Simulation summary

[r²SCAN] Zn2InGaP2O2 in Pm, superlattice with a 2 + 2 repeat: density = 5.077 g/cm³, mean distance to the nearest neighbour = 2.135 Å, lattice constant a = 6.052 Å, lattice constant b = 3.758 Å, lattice constant c = 11.77 Å, β of the conventional cell = 90.03 °
[MS-B86bl] AgAuC2O6 in R-3, 1 + 1 superlattice (remark: doubtful: it includes the strain energy of another functional's geometry): energy of formation = -0.5 eV per atom
[PBEsol+D3] Cd4MgHgSe4Te2 in Pmm2, superlattice with a 1 + 1 repeat: energy of formation = -0.5 eV per atom
[HSE06] ReB in I41/amd: density of states within about 0.4 eV of the Fermi level = 0.374 states/eV per atom
[evGW@r2SCAN] PNCl2 in Cmc21: theoretical band gap = 8.4 eV
[SevenNet-0 (machine-learned potential)] BaCu3Si in P4/nmm: volume = 19 Å³ per atom
[RPA@r2SCAN] InAsSSe2 in P3m1: energy of formation = -0.4 eV per atom
[PBEsol+SOC] Mn2Ga2Se5, 2D sheet (remark: not the ground state): net moment = 1.1 μB per atom